Calculated properties

Formula; Case; Functional; Remark; Result
a free-standing (011) film of 8 cation layers cut from polar orthorhombic (Pca21) HfO2; polar axis c, with 1 × (O added as a peroxide) on each face per 37 Å² cell; HSE06 on r2SCAN+rVV10 geometries; "not checked against measurements; it may have no barrier to the lower form; only metastable"; difference in vacuum energy level, positively poled face minus negatively poled face -1.26 eV
free-standing (101) slab of polar orthorhombic (Pca21) Hf0.5Zr0.5O2 with 8 cation layers; [001] polar axis, Hf and Zr on alternating atomic planes, adsorption of 3 H2O per face plus transfer of 1 H⁺ from the positive to the negative face in each 37 Å² cell; r2SCAN+rVV10; "not checked against measurements; some molecules are loosely bound and turn easily; sensitive to the arrangement of H"; "difference in vacuum energy level, positively poled face minus negatively poled face -0.42 eV; ionisation energy change ΔIE from the bare film (bulk band-edge reference, two-face average) -0.93 eV"
a free-standing (011) film of 8 cation layers cut from polar orthorhombic (Pca21) ZrO2; polar axis c, with 1 HCl taken up on each face per 38 Å² cell; LDA on r2SCAN+rVV10 geometries; "not checked against measurements; it may have no barrier to the lower form; sensitive to the arrangement of H; only metastable"; difference in vacuum energy level, positively poled face minus negatively poled face -1.68 eV